compound	space group	functional	ΔH_f [eV per atom]
GaMg4Zn3	#166	r2SCAN meta-GGA	-0.08
C2H9Ag2N2S3Sb	#7	r2SCAN+rVV10	-0.24
Y2RuSi2	P4/mbm	r2SCAN meta-GGA	-0.81
AuPSn2	#166	r2SCAN meta-GGA	-0.06
Mg3CuGa2	Pnma	r2SCAN meta-GGA	-0.15
PdTi2Zn5	#139	r2SCAN meta-GGA	-0.32
MgO6RuSb	#102	r2SCAN meta-GGA	-1.70
Ca3Cu2In9	#71	r2SCAN meta-GGA	-0.34